[r2SCAN] cubic GeSb12O20 in No. 197: magnetization M = 0.0 μB/atom
[r2SCAN] KZrS2F in P21/m: magnetization M = 0.0 μB/atom
[r2SCAN] hexagonal TmCuAl in No. 189 (remark: 4f moments left out): magnetization M = 0.0 μB/atom; vs experiment: saturation moment per atom 1.57 μB (Fe2P type, printed per rare-earth atom)
[r2SCAN] monoclinic AgRhS2 in No. 11: magnetization M = 0.0 μB/atom
[r²SCAN+rVV10] orthorhombic Sr3LaZnRuO8 in No. 38 (remark: the magnetic order is undecided): magnetization M = 0.0 μB/atom
[r2SCAN] orthorhombic Hf4CuN2 in No. 63: magnetization M = 0.0 μB/atom
[r²SCAN+rVV10] hexagonal TlSc4Se3 in No. 194: magnetization M = 0.0 μB/atom
[r2SCAN] orthorhombic disodium ditungstate in No. 36: magnetization M = 0.0 μB/atom
[r2SCAN] rhombohedral Ba2SrV2O8 in No. 160: magnetization M = 0.0 μB/atom
[r2SCAN] orthorhombic La4Pd3Cu in No. 25: magnetization M = 0.0 μB/atom
[r2SCAN] monoclinic Ca2IrSn2 in No. 12: magnetization M = 0.0 μB/atom
[HSE06] triclinic Mn16FeCr7O32 in No. 2 (remark: the magnetic order is undecided): magnetization M = 0.3 μB/atom
[r2SCAN] orthorhombic perovskite SrOsO3: magnetization M = 0.4 μB/atom
[r2SCAN] rhombohedral Al5Ti3N8 in No. 166: magnetization M = 0.0 μB/atom
[r2SCAN] PtSe2 in R-3m: magnetization M = 0.0 μB/atom
[r2SCAN] Sc7Pd2Te2 in Imm2 (remark: the magnetic order is undecided): magnetization M = 0.1 μB/atom
[r²SCAN+rVV10] orthorhombic Co2TaTe2 in No. 55: magnetization M = 0.0 μB/atom
[r²SCAN+rVV10] monoclinic LiVO3 in C2/c: magnetization M = 0.0 μB/atom
[r²SCAN+rVV10] tetragonal FeCd3In8Sn4As16 in No. 119: magnetization M = 0.0 μB/atom
[r2SCAN] Cu3GeS4 in I-42m: magnetization M = 0.0 μB/atom
[r2SCAN] triclinic LiGa(PO4)F in No. 2: magnetization M = 0.0 μB/atom
[r2SCAN] CaY2NS2 in P-3m1: magnetization M = 0.0 μB/atom
[r2SCAN] tetragonal NbPd2Pt in No. 139: magnetization M = 0.0 μB/atom
[HSE06] La7Cu16FeO32 in C2 (remark: the magnetic order is undecided): magnetization M = 0.1 μB/atom